First-principles data

rev-vdW-DF2 predicts that nitrogen interstitial in the subsurface region of Rh(111) (the most weakly bound atom of an adsorbed layer of 5.3 N atoms/nm² (3 per cell), with the others left on the surface, most stable site 2.15 to 4.3 Å deep) (remark: this method missed its lab check on pure metals) has an energy with respect to surface-adsorbed N of 1.84 eV.
scalar-relativistic PBE0 gives a free pair of neutral lithium and iodine atoms (lowest electronic state found, classical scattering by the repulsive part of the potential, by centre-of-mass energy) (remark: not checked against measurements) a σ<sub>m</sub> at 100 eV of 2.35 Å², a σ<sub>m</sub> at 300 eV of 1.23 Å², a σ<sub>m</sub> at 1000 eV of 0.512 Å² and a σ<sub>m</sub> at 3000 eV of 0.203 Å².
DFT-PBEsol predicts that magnesia in Fm-3m, #225 (in tension along [100], other stresses relaxed) (remark: the same calculation in r2SCAN missed its lab check; in r2SCAN an instability sets in before the peak) has an ideal tensile strength (first maximum of the true stress) of 16.0 GPa.
DFT (r2SCAN) gives polar orthorhombic (Pca21) ZrO2 with C on 3.12% of the cation sites (stress-free, one quasi-random Zr31CO64 cell, lowest unconstrained path found for polarization reversal in 32 formula units) (remark: not checked against measurements) a polarisation switching barrier of 58.8 meV per formula unit.
B2GP-PLYP-D3(BJ)//ωB97X-D3(BJ) predicts that the gas-phase DEA reaction TaF<sub>3</sub>Cl + e⁻ → TaF<sub>3</sub>⁻ + Cl (remark: not checked against measurements) has a thermochemical onset at 0 K of 3.40 eV.
RPBE//rev-vdW-DF2 gives the reaction Al(CH2CHCH2)(CH3)* → Al(CH2CHCH2)* + CH3* on Al/Ir-terminated IrAl(110) (remark: the saddle has no imaginary mode on a rigid slab) an activation energy from the adsorbed reactant of 1.08 eV.
PBE0-D3(BJ)//ωB97X-D3(BJ) gives the gas-phase reaction CoCp(CO) + Si(NH2)(OSiH3)3 → CoH(NHSi(OSiH3)3)Cp(CO) (second reactant: a molecular model of an amino group on oxide; surface modeled: silicon oxynitride) (remark: not checked against measurements) an activation enthalpy at 298 K relative to the separated reactants on the triplet surface of 116.4 kJ/mol.
DFT-PBEsol predicts that the Σ35 (513)[11-2] symmetric tilt grain boundary in fcc Cu (remark: not checked against measurements) has a work of separation into two free surfaces of 3.18 J m-2.
B3LYP-D4/C-PCM with no outer waters gives [Ru(NH<sub>3</sub>)<sub>3</sub>(H<sub>2</sub>O)<sub>3</sub>]²⁺ in aqueous solution (octahedral, singlet) a Ru–N distance to coordinated ammonia of 2.104 Å and a Ru–O(H2O) bond length of 2.198 Å.
PBEsol + Boltzmann transport with a constant mean free path gives L12 PdCu<sub>3</sub> (r2SCAN structure) (remark: not checked against measurements) a transverse orbital magnetoresistance Δρ/ρ at Bλ = 100 T nm (averaged over three axes) of 1.5 %, a transverse orbital magnetoresistance Δρ/ρ at Bλ = 1000 T nm (averaged over three axes) of 19 %, an orbital contribution to the longitudinal magnetoresistance at Bλ = 100 T nm, averaged over x, y and z of 0.23 % and an orbital contribution to the longitudinal magnetoresistance at Bλ = 1000 T nm, averaged over x, y and z of 3.7 %.
rev-vdW-DF2 on r2SCAN+rVV10 geometries gives one CO2 molecule in hydrogenated amorphous silicon carbide (SiC:H) with 42% H (modelled as Si40C44H60) (at one cell's bottleneck, centred 1.55 Å from the nearest atom of the undisturbed glass, closest contact O to H 1.92 Å) (remark: not checked against measurements; the glass is a bond-switching model; for the intact gas, which may also react with the glass) a permeation energy barrier ΔE<sub>perm</sub> (top of the easiest pathway through the glass, with the free gas as zero) of 2.33 eV and a migration barrier from the lowest-energy site to the highest saddle point on the most favorable path through the glass of 1.69 eV.
r2SCAN+rVV10 predicts that the reaction Si-H* + Ru(tmm)(CO)3 → Si-Ru(CO)3(tmm·H)* (Ru(tmm)(CO)3 = tricarbonyl(trimethylenemethane)ruthenium) on (101)-oriented α-cristobalite SiO<sub>2</sub> with surface Si–H species at an areal density of 4.9 nm⁻² (1.63 nm² cell) (remark: this method missed its lab check on barriers) has an activation barrier from the adsorbed state of 2.61 eV and an apparent barrier (transition state vs. separated reactants) of 2.18 eV.
a collision-limit estimate on ωB97M-V//PBE0-D3(BJ) with Lindemann falloff gives the gas-phase reaction CH3CH(CH3)NCCHNC(CH3)CH3 → CH3C(CH3)NCH + CH3CH(CH3)NC (remark: not checked against measurements) a log10(k<sub>max</sub> / s⁻¹) at 300 °C in 100 Pa N<sub>2</sub>, with k<sub>max</sub> an upper bound on the rate constant of 3.1.
PBE0-D3(BJ) predicts that gaseous Al(MeCp)3 has a μ of 0.68 D, an ε<sub>HOMO</sub> of -5.91 eV, a calculated HOMO/LUMO gap, ΔE<sub>H</sub>-L of 5.20 eV, a zero-point correction of 874.7 kJ/mol, a standard-state entropy at 298 K of 605 J/(mol K) and a wavenumber of the strongest IR-active mode in the harmonic approximation of 819 cm^-1.
PW6B95-D3(BJ)//ωB97X-D3(BJ) gives a ligand-exchange intermediate for WF<sub>6</sub>(g) + AlH<sub>3</sub>(g) → WHF<sub>5</sub>(g) + AlH<sub>2</sub>F(g) (singlet, with both the old and the new bonds) (remark: not checked against measurements) a 298 K enthalpy referenced to the isolated reactants of -82.2 kJ/mol.
HSE06 + transition-state theory with a kT/h prefactor gives a Si dangling bond bonded to two O atoms and one Si atom near the interface between SiO<sub>2</sub> and Si(111) (1.4 Å into the amorphous SiO2 from interface 1, total charge +1, reaction: Si-H + H on an anion → bare Si + H2) (remark: one path at one site in one model; this method missed its lab check) a log10 of the ZPE-corrected reverse rate constant in s⁻¹ at 125 °C of 6.3 and a log10 of the ZPE-corrected reverse rate constant in s⁻¹ at 400 °C of 9.2.